DFT results

compound	symmetry	case	theory	remark	result
beta-Si3N4	P63/m	Ta on Si's site, charge 0, spin 1/2, about Cs symmetry, nucleus: Si with 4 N at 1.73 to 1.74 Å, 4.59 Å from the atom with the most spin	HSE06	-	net spin on the atom (in its Voronoi cell) 0.006 electrons; net s spin on the atom (in its PAW sphere) 0.002 electrons; net p spin on the atom (in its PAW sphere) 0.003 electrons; net d spin on the atom (in its PAW sphere) 0.001 electrons
atomic S adsorbed on α-cristobalite SiO2(101) with 2.4 OSiMe3 and 2.4 OH per nm²	-	coverage 0.61 per nm², reacted: CH3S (with CH3 from the surface, on Si)	ωB97M-V//r²SCAN+rVV10	not checked against measurements; one of several forms of this termination; other products may be lower	reactive adsorption energy from the gas (negative if exothermic) -3.22 eV
F in an interstitial site at the (110) twin boundary of MnP-structured NiSi	-	A = 0.68 nm² per solute	r2SCAN	not checked against measurements; the fracture surfaces are metastable	Rice-Wang change in the work of separation per solute atom (negative if embrittling) (solute left where the cleavage finds it) -3.59 eV; change in the work of separation per area (solute left where the cleavage finds it) -0.85 J/m²; free-surface segregation energy from an interstitial site in bulk NiSi (negative if bound) (solute left where the cleavage finds it) -4.45 eV
substitutional N on the O site in amorphous Ga-Zn-O (Ga:Zn = 1:1)	-	relative to half a molecule each of N2 and O2, electron chemical potential at the CBM, O site originally bonded to Ga at 1.88, 1.88 and 1.97 Å	HISS	a learned potential made the glass; not checked against measurements, and a related check on crystals missed; one site in one model	formation energy (charge +1) 6.69 eV; formation energy (charge -1) 2.78 eV
a-InGaZnO4 (cooling rate 270 K/ps)	-	O atom (bonded to 3 In; to 3 In and 1 Zn without the defect; 3.18 Å from the defect) at interstitial H (charge -1; as a hydroxyl; nearest metals Ga at 2.5 Å, In at 2.7 Å, Zn at 3.0 Å, In at 3.4 Å and In at 3.5 Å)	r2SCAN	such values missed their lab check; a learned potential made the glass; it may ionize in a larger cell; metals trap two of the electrons, and in HSE06 such forms are almost never as stable as charge +1	quadrupole coupling C_Q of ¹⁷O 3.41 MHz; field-gradient asymmetry η 0.42
triclinic tungstic oxide	-	-	rev-vdW-DF2	not checked against measurements; has imaginary modes	harmonic enthalpy of formation at 298 K (from solid W and O2 gas at 1 bar) -2.260 eV/atom
tetragonal CaCu2Ge2	I4/mmm	-	PBEsol + Boltzmann transport	the same calculation in r2SCAN missed its lab check	phonon-limited resistivity at 295 K (along a) 12.1 μΩ cm; phonon-limited resistivity at 295 K (along c) 6.89 μΩ cm; phonon-limited resistivity at 295 K (averaged over directions) 9.67 μΩ cm
complexation equilibrium [Mn(H2O)6]²⁺ + C6H4O2²⁻ ⇌ [Mn(C6H4O2)(H2O)4] + 2 H2O in water	-	ligand, in any protonation state: catecholate	ωB97M-V/SMD//B3LYP-D4 with 12 explicit outer waters	this method missed its lab check; the method's mean absolute error on like measurements is 1.8 log units	log10 of the binding constant at 25 °C 11.9; standard Gibbs energy of reaction at 25 °C -68.1 kJ/mol
non-crystalline In–Ga–Zn oxide with [In]:[Ga]:[Zn] = 2:3:1	-	O atom (bonded to 1 In and 2 Ga at 1.86 to 2.21 Å), defect-free, melt-quenched sample 2	HSE06 on r²SCAN geometries	such values missed their lab check; a learned potential made the glass	quadrupole coupling C_Q of ¹⁷O 5.17 MHz
dissociation of CHF2CN into CHFCN and F in the gas phase	-	parent molecule: difluoroacetonitrile	ωB97M-V//ωB97X-D3(BJ)	not checked against measurements	bond dissociation energy at 0 K 4.54 eV
cubic NiSi2 (nickel disilicide)	Fm-3m	freestanding (110) thin film (t = 3.05 nm), 16-atomic-layer-thick film	RPBE on rescaled r²SCAN geometries	not checked against measurements	excess energy over the bulk crystal (0 K) 0.052 eV/atom; excess energy per nominal surface area (0 K) 0.94 J/m²
gas-phase dissociation Sn(OMe)4 → Sn(OMe)3 + OCH3	-	-	PBE0-D3(BJ)//ωB97X-D3(BJ)	not checked against measurements	bond dissociation energy at 0 K 2.83 eV